We ran r²SCAN on VFe₃ (Pm3̄m) (remark: doubtful) and found that its maximum local spin moment is 2.424 Bohr magnetons.
When MgFe₂B₂ (I4/mmm) is calculated with LDA (remark: not the ground state), the mean atomic volume is 9.5 Å^3/atom.
When Li2Ga2Se3Te (C2) is calculated with PBEsol+D3(BJ), the incompressibility is 41 GPa.
When Bi3SbV4O16 (P2) is calculated with TASK, the calculated band gap is 2.44 eV.
We ran HSE12s on Pt₄Ni₃ (R3) (no spin) and found that its average DOS within approximately ±0.4 eV of the Fermi level is 0.622 states/eV per atom and its ΔE relative to the ferromagnetic (FM) start is 1487 meV per Ni atom.
When HfAu₂ (I4/mmm) is calculated with r²SCAN, the cell length a is 3.550 Å, the lattice constant c is 8.697 Å, the crystal density is 17.34 g/cc, the average nearest-neighbor distance is 2.896 Å, the shortest Hf–X distance (X in the first shell) is 2.896 Å and the longest center-to-vertex distance in the Hf coordination polyhedron is 2.900 Å. Experiment gives it a = 3.52 Å (MoSi2 type).
We ran HSE06 on Ga₆AlP₆As (R3m) (at 4 GPa) and found that its calculated direct band gap is 2.421 eV.
When double perovskite Ba₂MnWO₆ is calculated with LDA (remark: not the ground state), the magnetic moment per atom is 0.48 μB per atom.